Calculated properties

r2SCAN+rVV10 shifted to the HSE06 gap gives Ba3TeO4Br2 [Amm2] a refractive index for 589 nm light polarised parallel to the a-axis of 1.97, a n (E ∥ b, λ = 589 nm) of 1.96 and a refractive index at 589 nm for light polarized along c of 1.87.